DFT results

1. La2Cu2PbSn (P-6m2), +0.8% biaxial strain in the (0001) plane: GGA-PBEsol atomic volume 24.6 Å³/atom
2. Cr3Ni (Cmmm): GGA-PBEsol near-Fermi-level density of states (DOS, window half-width ≈ 0.2 eV) 0.961 states/eV per atom, average band velocity magnitude at E_F 3.203 10⁵ m/s, Hill-averaged shear modulus G_H 98.06 GPa, polycrystalline Young's modulus (Hill) 262.5 GPa, Poisson's ratio from the Hill-averaged bulk and shear moduli 0.339, longitudinal sound speed in the polycrystalline material 7.021 km s⁻¹
3. InGa3N4 (R3m), strained +1.5% in shear between [0001] and [1-100]: GGA-PBEsol directional harmonic mean hole mass ⟨1/m_h*⟩⁻¹ 0.309 mₑ, energy relative to the unstrained structure 0.623 meV atom⁻¹, σ_shear 1.080 GPa
4. MnHfSb2 (P-3m1): r2SCAN meta-GGA atomic volume 23.4 Å³/atom